Computed values

When YZrCo4 [F-43m] is calculated with isotropic Eliashberg theory in PBEsol, the superconducting temperature by isotropic Eliashberg theory is 0.0 K. We ran isotropic Eliashberg theory in PBEsol on LaYFe2Rh2GeSi3 [P4mm] and found that its superconducting temperature by isotropic Eliashberg theory is 0.0 K.